Calculated properties

BaLa2ZnO5 (space group I4/mcm); r2SCAN meta-GGA; mass density 6.74 g/cm³; ΔE vs. competing phases -18 meV/atom; cohesive energy Ec 5.91 eV per atom
B2 Cs1 O6 Ta1 (space group Pmn21); r2SCAN meta-GGA; mass density 4.90 g/cm³; ΔE vs. competing phases -19 meV/atom; cohesive energy Ec 6.60 eV per atom
Ga1 In7 P8 (space group F-43m); r2SCAN+rVV10; mass density 4.70 g/cm³; ΔE vs. competing phases 14 meV/atom; cohesive energy Ec 3.48 eV per atom
Fe3B4 (space group Immm); r2SCAN meta-GGA; mass density 6.47 g/cm³; ΔE vs. competing phases 71 meV/atom; cohesive energy Ec 5.68 eV per atom; DOS at EF 0.26 per eV per atom